Computed values

perovskite-type EuRh₃B | r2SCAN+U | ⟨μ_spin(Eu)⟩ including induced moments: 5.97 μB
MoOBr₃ (P2₁/c) | r2SCAN+U+rVV10 | ⟨μ_spin(Mo)⟩ including induced moments: 1 μB